| formula | space group | system | method | remark | result | observed |
|---|---|---|---|---|---|---|
| GeCr₂SiTe₆ | R3, no. 146 | 2D sheet, thickness of 2 layers | vdW-DF | - | CBM depth below vacuum 4.49 eV | - |
| (110)-oriented CoNiSi₂ surface | Pmm2, no. 25 | 8.6-Å-thick slab | SevenNet-l3i5 (machine-learned potential) | - | specific surface energy 0.99 J m-2 | - |
| CuCr2Se4 | I41/amd | Sb substituting for Cu, 1 in 4 | BLYP | doubtful: it includes the strain energy of another functional's geometry | substitutional energy 0.77 eV | - |
| GeSe2 | P-3m1 | P substituting for Se, 25% P | LDA | - | density of states within about 0.4 eV of the Fermi energy 0.336 states/eV per atom | - |
| TiSiC₂ | P3m1, no. 156 | Ti_Si⁰ (site 1 of 2), calculated in a cell of 32 atoms | HSEsol | - | computed largest spacing between adjacent energy levels near the Fermi level 1.712 eV; computed occupied-unoccupied gap 1.712 eV | - |
| Hf3TiSi2Ge2 | Fmmm | - | PBE | - | volumetric mass density 9.194 g cm⁻³; mean NN distance 2.706 Å; lattice parameter a 7.587 Å; unit-cell edge length b 7.722 Å; unit-cell edge length c 9.678 Å; average distance between Ti and its 12 nearest neighbours 2.959 Å | - |
| ordered Ge₀.₂Si₀.₈ | Cm, no. 8 | - | HSE06 | - | computed largest spacing between adjacent energy levels near the Fermi level 1.167 eV; computed occupied-unoccupied gap 1.167 eV | Ge0.2Si0.8 (alloy, amorphous): optical gap = 1.62 eV (film, hydrogenated (a-Si1-xGex:H), glow discharge) |
| Li₂ClF | P4/mmm, no. 123 | - | r2SCAN | - | average volume per atom 12.9 Å³ per atom | - |
| La3AgSiS7 | P63 | neutral Ar interstitial, 24-atom cell, from the pure elements | r2SCAN+rVV10 | doubtful: it includes the strain energy of another functional's geometry | defect formation enthalpy ΔHf 2.83 eV | - |
| CuO | - | slab cut parallel to the (101) plane, thickness ~8 Å, Se replacing the outermost O atoms | PBEsol | - | workfunction 4.92 eV | - |
| Sb₂S₃ | C2/m, no. 12 | 2D sheet, 1-layer-thick film | PET-OMat-S+D3(BJ) (machine-learned potential) | - | cleaving energy 0.30 J m-2 | - |
| orthorhombic BaF2 | Pnma | - | PBE+D3(BJ) | - | computed band gap 6.83 eV | BaF2 (cubic fluorite, Fm-3m): band gap = 11.0 eV |